Computed values

* NbRu4Al3 (No. 123): r2SCAN lattice constant a 4.285 Å, lattice constant c 6.057 Å, density 8.631 g/cm³, mean distance to the nearest neighbour 2.613 Å
* MoTi2SnS8 (P3m1): HSE06 density of states within about 0.4 eV of the Fermi level 0.157 states/eV per atom
* MgNi8 (No. 139), spins alternating (001) planes: N12 magnetic moment 0.00 μB/atom
* Y2CrPt3Si4 (No. 115): vdW-DF-C09 magnetic moment 0.23 μB/atom